First-principles data

* wurtzite magnesium telluride: r2SCAN+rVV10 orientationally averaged effective hole mass (harmonic average) 0.499 m_e
* LiBiZr2S6 in Pmm2: PBEsol orientationally averaged effective hole mass (harmonic average) 1.087 m_e
* ordered GaTeCl0.5I0.5, ultrathin sheet: PBEsol orientationally averaged effective hole mass (harmonic average) 0.356 m_e
* P4S5 in P21/m, +1.5% uniaxial strain along [001], other dimensions held: rev-vdW-DF2 (remark: doubtful) orientationally averaged effective hole mass (harmonic average) 1.635 m_e
* Ge5Si in Imm2: mBJ orientationally averaged effective hole mass (harmonic average) 0.137 m_e
* PbTiO3 in Pm-3m, on the lattice of PbHfO3: LDA (remark: doubtful) orientationally averaged effective hole mass (harmonic average) 0.479 m_e
* PbAl2HfO6 in P4/mmm: LDA (remark: doubtful) orientationally averaged effective hole mass (harmonic average) 0.443 m_e
* tetragonal Ruddlesden-Popper Sr3Hf2O7 in I4/mmm, -1.6% biaxial strain in the (001) plane: PBE orientationally averaged effective hole mass (harmonic average) 1.439 m_e, E_strain 7.516 meV per atom, mean biaxial stress (tension positive) -5.176 GPa